First-principles data

Q: What does r2SCAN with HSE06 band edges give for a Sr_i center in delta-SrSiO3 (remark: further charges may be stable)?
A: The unpaired electrons (charge +2) is 0.00, the unpaired electrons (charge +1) is 1 and the unpaired electrons (charge 0) is 0.00.

Q: What does DFT (r2SCAN) give for an orthorhombic BaSiO3(100) slab (SiO termination above Ba2O4)?
A: The filled surface states above valence top is 1.30 eV and the tensile surface stress averaged over directions is -0.6 N/m.

Q: What does DFT (r2SCAN) give for a Li4(O2)3(110) slab in Cc (2 Li termination above O)?
A: The work function is 4.47 eV.

Q: What does DFT (r2SCAN) give for a CsCl-type IrAl(100) slab (half a layer of Al termination above Ir)?
A: The tensile surface stress averaged over directions is 3.2 N/m.

Task: estimate the PBE0 result for Ge on Zr's site next to La on Zr's site in monoclinic ZrO2 in P21/c (remark: the host may rearrange around Ge_Zr–La_Zr(+1)).
Answer: binding energy (positive if they attract) (Ge_Zr(+1) + La_Zr(0) → Ge_Zr–La_Zr(+1)) 0.70 eV

Q: What does r2SCAN with HSE06 band edges give for a F_O center in melilite-type Ba2MgGe2O7 (site 4e at 0.36 0.86 0.73, in the growth that favours it most)?
A: The formation energy with Fermi level at valence band top (charge +1) is -2.23 eV, the formation energy with Fermi level at valence band top (charge 0) is 1.84 eV and the formation energy with Fermi level at valence band top (charge -1) is 5.55 eV.

Q: What does r2SCAN+rVV10 give for a Zr2PSe2(0001) slab in R-3m (Se termination above Zr)?
A: The outer atoms move out from slab middle (Se) is 0.01 Å.

Task: estimate the r2SCAN+rVV10 result for a neutral Cu vacancy in CuZn2GaTe4 in I-42m (Cu-rich).
Answer: formation energy 0.37 eV